AlN, Ca on the Al site adjacent to C on the N site ($\mathrm{Ca_{Al}}$–$\mathrm{C_{N}}$), q = 0 by r²SCAN (remark: such values missed their lab check, which had only other elements) → aluminum 2p initial-state chemical shift in binding energy, referenced to the perfect lattice and averaged over the 2 atoms in the lower-valued of 2 distinct sets lying 2.3 Å from the centre of the defect -0.08 eV, initial-state Al 2p core-level binding energy shift relative to the pristine crystal for an atom 2.3 Å from the defect center (higher value of 2 inequivalent site types at that distance) 0.04 eV, initial-state contribution to the Al 2p XPS binding-energy shift from the pristine crystal, averaged over 2 atoms 3.4 Å from the defect centre -0.15 eV, initial-state contribution to the Al 2p XPS binding-energy shift from the pristine crystal, averaged over 2 atoms 4.3 Å from the defect centre -0.28 eV